{"formula": "ScCoZn", "sg": "P31m", "case": "Pt substituting for Co (next to 6 Sc and 3 Zn), 1 in 9", "xc": "r²SCAN+rVV10", "ΔE_sub [eV]": -2.33}
{"formula": "SnCuHf", "sg": "P31m", "case": "gold dopant on a copper site, 1 out of 9", "xc": "r2SCAN", "ΔE_sub [eV]": -0.02}
{"formula": "Al2Ni3Pt4", "sg": "C2/m", "case": "gold dopant on a platinum site (next to 4 Al, 4 Ni and 4 Pt), 1 out of 16", "xc": "mBEEF", "remark": "doubtful: it includes the strain energy of another functional's geometry", "ΔE_sub [eV]": 0.76}
{"formula": "Au3Ir2Hf3", "sg": "P-62m", "case": "cadmium dopant on a gold site, 1 out of 9", "xc": "r2SCAN", "ΔE_sub [eV]": 0.42}
{"formula": "GaBPSb", "sg": "P3m1", "case": "Si substituting for P, 1 in 9", "xc": "rev-vdW-DF2", "remark": "doubtful: it includes the strain energy of another functional's geometry", "ΔE_sub [eV]": 1.03}
{"formula": "Cu3Au-type Ni3Mn", "case": "arsenic dopant on a nickel site, 1 out of 24", "xc": "r2SCAN", "remark": "doubtful", "ΔE_sub [eV]": -0.33}
{"formula": "Al2NiPt", "sg": "I-4m2", "case": "silver dopant on a platinum site, 1 out of 9", "xc": "PBEsol", "remark": "doubtful", "ΔE_sub [eV]": 1.87}
{"formula": "TaYGe", "sg": "I4/mmm", "case": "hafnium dopant on a tantalum site, 1 out of 10", "xc": "r2SCAN", "ΔE_sub [eV]": -0.20}
{"formula": "MgFeBi2O6", "sg": "R3", "case": "Sb substituting for Bi (site 2 of 2), 1 in 8", "xc": "r2SCAN", "remark": "doubtful: the cells may differ in a second way, such as a distortion that only some of them made, so their differences needn't come from the stated change", "ΔE_sub [eV]": -1.40}
{"formula": "W2S3Te", "case": "niobium dopant on a tungsten site (next to 5 S and 1 Te) in a sheet, 1 out of 12", "xc": "HSE06", "remark": "doubtful: it includes the strain energy of another functional's geometry", "ΔE_sub [eV]": -0.76}
{"formula": "CaP2N4", "sg": "Cc", "case": "molybdenum dopant on a phosphorus site (site 2 of 2), 1 out of 8", "xc": "N12", "remark": "doubtful: it includes the strain energy of another functional's geometry", "ΔE_sub [eV]": 2.93}
{"formula": "Ga4ZnGeN6", "sg": "Cm", "case": "tin dopant on a gallium site (site 1 of 2), 1 out of 12", "xc": "r²SCAN+D3(BJ)-ATM", "ΔE_sub [eV]": 3.15}
{"formula": "B2 PdAl", "sg": "Pm-3m", "case": "Ni substituting for Pd, 1 in 16", "xc": "r²SCAN+rVV10", "ΔE_sub [eV]": 0.63}
{"formula": "Nb4TaSe2S2", "sg": "C2/m", "case": "bromine dopant on a sulfur site, 1 out of 6", "xc": "PET-OMAD-S (machine-learned potential)", "ΔE_sub [eV]": 2.07}
{"formula": "Ga2Ca2O5", "sg": "Ima2", "case": "carbon dopant on an oxygen site (4-fold site), 1 out of 20", "xc": "PBEsol", "ΔE_sub [eV]": 8.19}
{"formula": "Zn2NiSc3", "sg": "C2/m", "case": "palladium dopant on a nickel site, 1 out of 4", "xc": "r2SCAN", "ΔE_sub [eV]": -0.92}
{"formula": "GdH2O2Cl", "sg": "P21/m", "case": "lanthanum dopant on a gadolinium site, 1 out of 4", "xc": "HSE06", "remark": "doubtful: it includes the strain energy of another functional's geometry", "ΔE_sub [eV]": -0.29}
{"formula": "CuAgSb", "sg": "P4/nmm", "case": "arsenic dopant on an antimony site, 1 out of 8", "xc": "PET-MAD-S 1.6 (machine-learned potential)", "ΔE_sub [eV]": 0.07}
{"formula": "AgPt4Te8", "sg": "I-4m2", "case": "chlorine dopant on a tellurium site (4-fold site), 1 out of 16", "xc": "vdW-DF-C09", "remark": "doubtful: it includes the strain energy of another functional's geometry", "ΔE_sub [eV]": -0.20}
{"formula": "Sn2Pd9Hf", "sg": "P4/mmm", "case": "arsenic dopant on a tin site, 1 out of 4", "xc": "PBEsol", "ΔE_sub [eV]": 1.45}
{"formula": "Al2GaY", "sg": "P4/mmm", "case": "silicon dopant on an aluminum site, 1 out of 16", "xc": "LDA", "remark": "doubtful: it includes the strain energy of another functional's geometry", "ΔE_sub [eV]": 0.24}
{"formula": "Pb8SSe6Te", "sg": "Cmmm", "case": "P substituting for Se (site 2 of 2), 1 in 12", "xc": "r²SCAN+rVV10", "ΔE_sub [eV]": 1.95}
{"formula": "IrLa2Ge3", "sg": "Fmmm", "case": "palladium dopant on an iridium site, 1 out of 4", "xc": "vdW-DF-cx", "remark": "doubtful: it includes the strain energy of another functional's geometry", "ΔE_sub [eV]": -0.50}
{"formula": "Al2Ni9Mo", "sg": "P4/mmm", "case": "zinc dopant on a nickel site (site 3 of 4), 1 out of 36", "xc": "PBEsol", "ΔE_sub [eV]": 0.24}
{"formula": "Ga6IrRuBa2", "sg": "Fm-3m", "case": "tin dopant on a gallium site, 1 out of 24", "xc": "PBEsol", "remark": "doubtful", "ΔE_sub [eV]": 0.23}
{"formula": "PtHf3S8", "sg": "C2/m", "case": "bismuth dopant on a sulfur site (site 3 of 4), 1 out of 24", "xc": "PBEsol", "remark": "doubtful: it includes the strain energy of another functional's geometry", "ΔE_sub [eV]": 2.43}
{"formula": "Ta3Ir", "sg": "Pm-3n", "case": "Pt substituting for Ir, 1 in 8", "xc": "r2SCAN", "remark": "doubtful", "ΔE_sub [eV]": 0.21}
{"formula": "Mg2SiO4", "sg": "Cmc21", "case": "Rh substituting for Si, 1 in 6", "xc": "PBEsol", "ΔE_sub [eV]": 6.17}
{"formula": "Zn2AgCa2P3", "sg": "P63/mmc", "case": "germanium dopant on a phosphorus site (4-fold site), 1 out of 18", "xc": "PET-OMat-S+D3(BJ) (machine-learned potential)", "ΔE_sub [eV]": 1.12}
{"formula": "MgCd2SSe2", "sg": "Imm2", "case": "As substituting for Se, 1 in 10", "xc": "LDA", "remark": "doubtful: it includes the strain energy of another functional's geometry", "ΔE_sub [eV]": 2.31}
{"formula": "K3YB2O6", "sg": "Pnnm", "case": "P substituting for O (site 2 of 2), 1 in 24", "xc": "HSE06", "ΔE_sub [eV]": 6.29}
{"formula": "MgAs2", "sg": "I4122", "case": "Be substituting for Mg, 1 in 16", "xc": "r²SCAN+D3(BJ)-ATM", "ΔE_sub [eV]": 1.35}